Simulation summary

Calculations on V$_\text{Zn}$ (q = 0) (site 3 of 4) in Mg$_{3}$Zn$_{4}$S$_{2}$Se$_{5}$ (space group R3m, rhombohedral) (42-atom supercell) with HSE12s (remark: doubtful: the moment doesn't fit the electron count, so bands are partly filled on this k-mesh) yield a calculated widest gap near the Fermi level of 2.240 eV, a calculated gap between filled and empty levels of 0.000 eV, a net spin moment of the cell of 1 μB and a largest spin moment on one atom of 0.427 μB.
Calculations on CuAl$_{2}$AsSe$_{2}$ (space group I$\bar{4}$m2, tetragonal) with DD-r²SCANH yield a calculated widest gap near the Fermi level of 2.036 eV and a calculated gap between filled and empty levels of 2.036 eV.